Mn$_4$FeRu$_3$Ni$_4$Ga$_4$ [P$\bar{4}$3m] by HSE06 (remark: doubtful) → energy of mixing from MnRuNiGa and MnFeNiGa in the F-43m structure -24.28 meV/atom